Computed values

Compound, Space group, Method, Remark, Magnetic moment [μB/atom]
ordered SiSe0.5S1.5, "C2, no. 5", r2SCAN, -, 0.00
Ni2AlP, "P2_1/c, no. 14", r2SCAN, -, 0.00
Pb5Ga6O14, Cmc21, r2SCAN, -, 0.00
Fe3Ni2Sb4, P42/m, r2SCAN, -, 0.00
IrPtGe2, P21/m, r2SCAN, -, 0.00
KPb3SnV3O12, "P-3, no. 147", r2SCAN, -, 0.00
Nb6O13, "C2/m, no. 12", r2SCAN, -, 0.00
Ca2ThIr2, I4/mmm, r2SCAN, -, 0.00
Sr4Ca4Co5Fe3O24, "P1, no. 1", r2SCAN, -, 0.62
CsCu3O2, R-3m, r²SCAN+U+rVV10, -, 0.00
Mg3Ge2Te2, "P-3m1, no. 164", r²SCAN+rVV10, -, 0.00
TlRhO2(OH)2, "P2_1, no. 4", r²SCAN+rVV10, -, 0.00
LiCaAlN2, "P2_1/c, no. 14", r2SCAN, -, 0.00
NiInHfTe2, Pmna, r2SCAN, -, 0.00
RbBaZrNbO6, "P4/nmm, no. 129", r2SCAN, -, 0.00
Sc18Zr6TaAl15C32, "Cm, no. 8", r2SCAN, -, 0.00
Cu6SnO8, "Fm-3m, no. 225", r²SCAN+U+rVV10, -, 0.00
Co4Pt4Cu, "C2/m, no. 12", r2SCAN, -, 1.02
NdCdAsO, "P4/nmm, no. 129", r2SCAN, 4f moments left out, 0.00
MoTe2, Pmn21, r²SCAN+rVV10, -, 0.00
Tm4Si2O7S3, "I4_1/amd, no. 141", r2SCAN, 4f moments left out, 0.00
AcMgAgAs2, P3m1, r2SCAN, -, 0.00
GaSe, P-6m2, optB86b-vdW, -, 0.00
Li4BaZn, "P-6m2, no. 187", r2SCAN, -, 0.00